Computed values

Q: What does r2SCAN give for intermetallic La2IrSn2 in C2/m?
A: The Sn 5s orbital occupancy per atom is 1.4, the Sn 5s-band center vs. E_F (occupied states) is -7.46 eV, the Sn 5p orbital occupancy per atom is 2.8 and the Sn 5p-band center vs. E_F (occupied states) is -2.23 eV.

Q: What does r2SCAN+rVV10 give for the platinum chromium selenide Pt2CrSe6 in C2/m?
A: The Pt 5d orbital occupancy per atom is 8.4, the Pt 5d-band center vs. E_F (occupied states) is -3.97 eV, the Cr 3d orbital occupancy per atom is 4.8, the Cr 3d-band center vs. E_F (occupied states) is -1.89 eV, the Se 4p orbital occupancy per atom is 4.3 and the Se 4p-band center vs. E_F (occupied states) is -3.04 eV.

Task: estimate the r2SCAN result for SrZn(SeO4)2 in R-3.
Answer: Zn 3d orbital occupancy per atom 9.9, barycentre of the filled part of the Zn 3d band referenced to the valence band edge E_v -3.48 eV, Se 4p orbital occupancy per atom 1.4, barycentre of the filled part of the Se 4p band referenced to the valence band edge E_v -5.27 eV, O 2p orbital occupancy per atom 4.9 and barycentre of the filled part of the O 2p band referenced to the valence band edge E_v -2.20 eV

Q: What does r2SCAN+rVV10 give for C13H9ClFNO in Cc?
A: The C 2p orbital occupancy per atom is 2.7, the barycentre of the filled part of the C 2p band referenced to the valence band edge E_v is -4.63 eV, the H 1s orbital occupancy per atom is 0.7, the barycentre of the filled part of the H 1s band referenced to the valence band edge E_v is -5.73 eV, the O 2p orbital occupancy per atom is 4.7 and the barycentre of the filled part of the O 2p band referenced to the valence band edge E_v is -2.99 eV.

Q: What does r2SCAN give for the sodium cadmium zirconium fluoride NaCdZr2F11 in C2/m?
A: The Cd 4d orbital occupancy per atom is 9.9, the barycentre of the filled part of the Cd 4d band referenced to the valence band edge E_v is -4.11 eV, the Zr 4d orbital occupancy per atom is 1.5, the barycentre of the filled part of the Zr 4d band referenced to the valence band edge E_v is -2.77 eV, the F 2p orbital occupancy per atom is 5.6 and the barycentre of the filled part of the F 2p band referenced to the valence band edge E_v is -1.65 eV.

Q: What does r2SCAN give for CoMn2Te4 in C2/m?
A: The Co 3d orbital occupancy per atom is 7.9, the Co 3d-band center vs. E_F (occupied states) is -1.91 eV, the Mn 3d orbital occupancy per atom is 5.5, the Mn 3d-band center vs. E_F (occupied states) is -3.61 eV, the Te 5s orbital occupancy per atom is 1.9 and the Te 5s-band center vs. E_F (occupied states) is -11.67 eV.

Task: estimate the r2SCAN result for intermetallic Mg8Zn2Sn in C2/m.
Answer: Zn 3d orbital occupancy per atom 10, Zn 3d-band center vs. E_F (occupied states) -7.60 eV, Sn 5s orbital occupancy per atom 1.8, Sn 5s-band center vs. E_F (occupied states) -7.62 eV, Sn 5p orbital occupancy per atom 4.3 and Sn 5p-band center vs. E_F (occupied states) -2.81 eV

Q: What does r2SCAN+rVV10 give for C7H14ClNO2 in P21/m?
A: The N 2p orbital occupancy per atom is 3.9, the barycentre of the filled part of the N 2p band referenced to the valence band edge E_v is -7.23 eV, the Cl 3p orbital occupancy per atom is 5.7 and the barycentre of the filled part of the Cl 3p band referenced to the valence band edge E_v is -0.50 eV.

Task: estimate the r2SCAN+rVV10 result for C16H16ClNO2S in P-1.
Answer: N 2p orbital occupancy per atom 3.5, barycentre of the filled part of the N 2p band referenced to the valence band edge E_v -6.36 eV, S 3p orbital occupancy per atom 1.6, barycentre of the filled part of the S 3p band referenced to the valence band edge E_v -7.23 eV, Cl 3p orbital occupancy per atom 5.0 and barycentre of the filled part of the Cl 3p band referenced to the valence band edge E_v -3.84 eV

Task: estimate the r2SCAN+rVV10 result for C12H14BrNO2 in P21.
Answer: C 2p orbital occupancy per atom 2.8, barycentre of the filled part of the C 2p band referenced to the valence band edge E_v -5.52 eV, H 1s orbital occupancy per atom 0.7, barycentre of the filled part of the H 1s band referenced to the valence band edge E_v -6.01 eV, O 2p orbital occupancy per atom 4.6 and barycentre of the filled part of the O 2p band referenced to the valence band edge E_v -4.77 eV

Task: estimate the r2SCAN result for the lanthanum nickel palladium germanide La2NiPd3Ge4 in P-4m2.
Answer: La 5d orbital occupancy per atom 2.1, La 5d-band center vs. E_F (occupied states) -2.55 eV, La 4f orbital occupancy per atom 0.2, La 4f-band center vs. E_F (occupied states) -1.93 eV, Ni 3d orbital occupancy per atom 8.9 and Ni 3d-band center vs. E_F (occupied states) -1.68 eV

Q: What does r2SCAN give for CuSnSeF in P4/nmm?
A: The Se 4p orbital occupancy per atom is 4.8, the barycentre of the filled part of the Se 4p band referenced to the valence band edge E_v is -3.75 eV, the F 2p orbital occupancy per atom is 5.6 and the barycentre of the filled part of the F 2p band referenced to the valence band edge E_v is -6.43 eV.

Q: What does r2SCAN give for intermetallic CoNi2Rh9 in P4/mmm?
A: The Co 3d orbital occupancy per atom is 7.5, the Co 3d-band center vs. E_F (occupied states) is -3.00 eV, the Ni 3d orbital occupancy per atom is 8.7, the Ni 3d-band center vs. E_F (occupied states) is -2.21 eV, the Rh 4d orbital occupancy per atom is 8.2 and the Rh 4d-band center vs. E_F (occupied states) is -3.01 eV.

Task: estimate the r2SCAN+rVV10 result for the barium silver phosphide BaAgP in Cmcm.
Answer: Ba 5p orbital occupancy per atom 6.0, barycentre of the filled part of the Ba 5p band referenced to the valence band edge E_v -13.64 eV, Ag 4d orbital occupancy per atom 9.8, barycentre of the filled part of the Ag 4d band referenced to the valence band edge E_v -5.00 eV, P 3p orbital occupancy per atom 4.6 and barycentre of the filled part of the P 3p band referenced to the valence band edge E_v -2.07 eV

Q: What does r2SCAN give for the silver scandium tin selenide Ag2ScSn3Se6 in C2/m?
A: The Se 4p orbital occupancy per atom is 4.7 and the Se 4p-band center vs. E_F (occupied states) is -3.11 eV.

Q: What does r2SCAN give for BaGd2Si2S8 in Cc?
A: The Ba 5p orbital occupancy per atom is 6.0, the barycentre of the filled part of the Ba 5p band referenced to the valence band edge E_v is -11.84 eV, the Gd 5d orbital occupancy per atom is 1.7, the Gd 4f orbital occupancy per atom is 7.1, the barycentre of the filled part of the Gd 4f band referenced to the valence band edge E_v is -4.57 eV and the Si 3p orbital occupancy per atom is 2.2.